monoclinic IrNi₃B₂ [C2/m], (100)-oriented surface, d_slab = 11.3 Å by SevenNet-l3i5 (machine-learned potential) -> surface energy 2.81 J/m²
rhombohedral FrKCl₂ [R3̄m], neutral vacant Cl site, 28 atoms/cell by HISS -> calculated largest gap near EF 5.226 eV, calculated E_gap (HOMO-LUMO) 0.227 eV, net spin magnetic moment per cell 1 μB, largest local spin magnetic moment μ_spin 0.028 μB
monoclinic WMoS₂Te₂ [Pm], substitutional P impurity at the Te site (site 2 of 4), on 1 of 8 sublattice sites by hybrid DFT (HSE06) -> calculated largest gap near EF 0.369 eV, calculated E_gap (HOMO-LUMO) 0.000 eV
tetragonal Nb₂Se [P4/nmm] by DFT (r2SCAN) -> density of states within about 0.2 eV of the Fermi energy 0.581 states/eV per atom
Ca4PbGeO8 [Cmmm] by SevenNet-l3i5 (machine-learned potential) -> V/N 13.8 A^3/atom
hexagonal NbCo [P6₃/mmc] by hybrid DFT (HSE06) -> density of states within about 0.4 eV of the Fermi energy 0.809 states/eV per atom
Nb3SBr7 [P3m1], sheet, 1 layer by rVV10 (remark: doubtful) -> electron affinity χ 5.22 eV
h-ditungsten trinitride, substitutional B impurity at the N site (3-fold site), on 1 of 24 sublattice sites by DFT-LDA (remark: doubtful: it includes the strain energy of another functional's geometry) -> ΔE_sub -3.83 eV
orthorhombic Mg₅Rh₆Te [Cmmm], (010)-oriented surface, d_slab = 13.1 Å by BEEF-vdW (remark: doubtful: it includes the strain energy of another functional's geometry) -> surface energy 1.62 J/m²
RbO4Br [Pnma], neutral O vacancy (site 1 of 3), 48-atom cell by hybrid DFT (HSE06) -> average outward relaxation of the first-neighbor shell around the defect -0.061 Å, maximum host-atom displacement Δr_max 0.320 Å
Nb2Mo3 [C2/m], (100) surface, 6.5 Å film by DFT (PBEsol) -> workfunction 3.60 eV
orthorhombic KScRu₂O₆ [Imm2] by hybrid DFT (HSE06) -> net magnetic moment μ 0.40 μB/atom
rhombohedral PtCu₆ [R3̄m], substitutional Ag impurity at the Pt site, on 1 of 4 sublattice sites by SG4 -> density of states within about 0.4 eV of the Fermi energy 0.306 states/eV per atom
cubic Ni₈N [Fm3̄m], substitutional Co impurity at the Ni site (13-fold site), on 1 of 32 sublattice sites by PET-OMat-S (machine-learned potential) -> ΔE_sub 0.03 eV
orthorhombic Ir₅Rh₄ [Immm] by N12 -> density of states within about 0.2 eV of the Fermi energy 1.126 states/eV per atom
tetragonal Ti₅In₂Sn [I4/mmm], neutral antisite In on the Ti sublattice (next to 4 Sn and 8 Ti), 40-site supercell, all Δμ = 0 relative to the elemental phases by SevenNet-l3i5 (machine-learned potential) -> E_f 0.44 eV
orthorhombic Au₂GaSn₂ [Cmc2₁], substitutional Al impurity at the Ga site, on 1 of 6 sublattice sites by hybrid DFT (HSE06) -> ΔE_sub -0.16 eV
trigonal Hf₃Zr₂Se₇Te₃ [P3m1], substitutional P impurity at the Se site (site 6 of 7), on 1 of 21 sublattice sites by MS-B86bl -> density of states within about 0.4 eV of the Fermi energy 0.181 states/eV per atom
tetragonal V₅S₄ [I4/m], (101)-oriented surface, d_slab = 5.9 Å by HISS -> density of states within about 0.2 eV of the Fermi energy 0.271 states/eV per atom
Ir2Rh3 [P-1], neutral Rh vacancy (site 1 of 3), 30-atom cell, Rh-rich by DFT (PBEsol) (remark: doubtful: it relaxed to a cell whose proportions differ from the given one's by over 8%) -> E_f 2.16 eV
orthorhombic FeCoNi₄ [Pmm2], (110)-oriented surface, d_slab = 6.0 Å by DFT (PBEsol) -> net magnetic moment μ 1.21 μB/atom
stannite CZSiS, substitutional In impurity at the Zn site, on 1 of 4 sublattice sites by DD-RSH-CAM -> calculated largest gap near EF 1.496 eV, calculated E_gap (HOMO-LUMO) 0.000 eV; vs observed: undoped Cu2ZnSiS4 (orthorhombic, wurtzite-derived, Pmn21): band gap = 3.04 eV
tetragonal K₂CdGeSe₄ [I4̄], (100)-oriented surface, d_slab = 7.5 Å by hybrid DFT (HSE06) -> surface energy 0.19 J/m²
trigonal Hf₂Ni₄ZnAl [P3̄m1], (101̄0)-oriented surface, d_slab = 3.5 Å by DFT (r2SCAN) -> workfunction 3.76 eV
hexagonal LaScO₃ (lanthanum scandium oxide) [P6̄m2], (112̄0)-oriented surface, d_slab = 14.8 Å by hybrid DFT (HSE06) -> surface energy 1.71 J/m²
orthorhombic Mg₂Cd₃Se₂Te₃ [Imm2], neutral vacant Cd site (site 1 of 3), 30-site supercell, all Δμ = 0 relative to the elemental phases by DFT (PBEsol) (remark: doubtful) -> E_f 3.04 eV
triclinic KSb₂Se₄ [P1̄], neutral antisite Se on the Sb sublattice (5-fold site), 28 atoms/cell by DFT (PBEsol) -> net spin magnetic moment per cell 1 μB, largest local spin magnetic moment μ_spin 0.253 μB
ScHfZr6 [Amm2] by DFT (r2SCAN) -> unit-cell parameter a 5.114 Å, unit cell dimension b 6.504 Å, c 11.24 Å, crystallographic density Dx 6.845 g cm⁻³, average nearest-neighbor distance ⟨dNN⟩ 3.166 Å, mean nearest-neighbour (NN) distance of zirconium for a coordination number of 12 3.210 Å
orthorhombic Hf₃TiIn [Cmcm], (001)-oriented surface, d_slab = 8.7 Å by PET-OMAD-S (machine-learned potential) -> surface energy 1.56 J/m²
monoclinic Ca₃Au₄Ge₂ [C2/m], (110)-oriented surface, d_slab = 8.2 Å by DFT (r2SCAN) -> density of states within about 0.2 eV of the Fermi energy 0.362 states/eV per atom
orthorhombic TiNbMo₁₄ [Cmmm], neutral antisite Nb on the Mo sublattice (site 1 of 6), 32 atoms/cell by DFT (r2SCAN) -> average outward relaxation of the first-neighbor shell around the defect 0.018 Å, maximum host-atom displacement Δr_max 0.020 Å
hexagonal KCuSe [P6₃/mmc], (112̄0)-oriented surface, d_slab = 4.1 Å by DFT (r2SCAN) -> electron affinity χ 1.58 eV